Computed values

Within r²SCAN on r²SCAN+rVV10 geometries, a vacancy of O at the 180° domain wall on (100) in polar orthorhombic (Pca21) HfO2 (with the tetragonal pattern reversed and the polar layers in register, charge +1, defect at (0.25, 0.75, 0.25) of the non-polar parent's cell, 3-fold O site, one defect per 51 Å² of wall) (remark: not checked against measurements; uncorrected for its images' field, which can attract the wall) is found to have an absolute energy difference between the two domains of 0.001 eV.
a complex of one Hf-site Al dopant and one O vacancy at the (011)-oriented head-to-tail 90° domain wall of polar orthorhombic HfO<sub>2</sub> (Pca21) (a twin that exchanges b and c, by the operation (a,c,b), charge +1, defect at (0, 0, 0) and (0.25, -0.25, -0.25) of the non-polar parent's cell, 3-fold O site, one defect per 74 Å² of wall) was studied in r²SCAN on r²SCAN+rVV10 geometries (remark: not checked against measurements; the periodic cell distorts the wall's potential step; uncorrected for its images' field, which can attract the wall), where its absolute energy difference between the two domains equals 0.001 eV.
La substituting for Hf paired with an O vacancy at the 180° domain wall on (100) in polar orthorhombic (Pca2₁) HfO<sub>2</sub> (DW with no tetragonal-mode reversal or polar-layer shift, charge state +1, complex at (0, 0, 0) and (0.25, -0.25, 0.25) of the nonpolar parent, 3-coordinate O site, 51 Å² of DW per complex) was studied in PBEsol on r²SCAN+rVV10 geometries (remark: not checked against measurements; the defect changes its form as the wall passes; the defect's form is only metastable; uncorrected for its images' field, which can attract the wall), where its absolute energy difference between the two domains equals 0.464 eV.
Within r²SCAN+rVV10, V_O point defect at the 180° DW on (010) in o-Hf<sub>0.5</sub>Zr<sub>0.5</sub>O<sub>2</sub> (Pca2_1) (unchanged tetragonal pattern, no offset of the polar layers, alternating (001) cation layers, defect of charge +2 at (0.25, 0.25, 0.25) in the nonpolar parent's unit cell, 4-coordinated O site, one defect per 53 Å² of domain wall) (remark: not checked against measurements; uncorrected for its images' field, which can attract the wall) is found to have an absolute energy difference between the two domains of 0.071 eV.
Within r²SCAN+rVV10, Al substituting for Hf paired with an O vacancy at the 180° domain wall on (010) in polar orthorhombic (Pca2₁) Hf<sub>0.5</sub>Zr<sub>0.5</sub>O<sub>2</sub> (polar layers in register with no change of tetragonal pattern, alternating cation planes normal to c, complex with q = +1 at (0, 0, 0) and (-0.25, -0.25, -0.25) referred to the non-polar parent cell, O site in 3-fold coordination, domain boundary area of 53 Å² per complex) (remark: not checked against measurements; the defect partly reverses its neighbours; uncorrected for its images' field, which can attract the wall) is found to have an absolute energy difference between the two domains of 0.647 eV.
Within r²SCAN+rVV10, Y(Zr) substitutional point defect at the 180° domain wall with (100) wall plane in FE orthorhombic Pca2_1 ZrO<sub>2</sub> (defect at (0, 0, 0) of the nonpolar prototype cell, charge state -1, one per 51 Å² of a wall that preserves the tetragonal pattern and polar-layer registry) (remark: not checked against measurements; uncorrected for its images' field, which can attract the wall) is found to have an absolute energy difference between the two domains of 0.005 eV.
Y in place of Hf paired with a vacancy of O at the 180° domain wall on (010) in polar orthorhombic (Pca21) HfO2 (with the tetragonal pattern kept and the polar layers in register, charge +1, defect at (0, 0, 0) and (-0.25, -0.25, 0.25) of the non-polar parent's cell, 3-fold O site, one defect per 53 Å² of wall) was studied in r²SCAN on r²SCAN+rVV10 geometries (remark: not checked against measurements; uncorrected for its images' field, which can attract the wall), where its absolute energy difference between the two domains equals 0.107 eV.